Within MACE-MPA-0 (machine-learned potential), ScLuO<sub>3</sub> [R-3c] (remark: without LO-TO splitting) is found to have a highest Γ-point phonon frequency of 598 1/cm.

Ac<sub>2</sub>ZnSn [Fm-3m] (+1% isotropic strain within the (001) plane) was studied in MACE-MPA-0 (machine-learned potential), where its strain energy per atom equals 0.734 meV/atom and its direction-averaged in-plane stress σ<sub>ip</sub> (positive for tension) equals 0.359 GPa.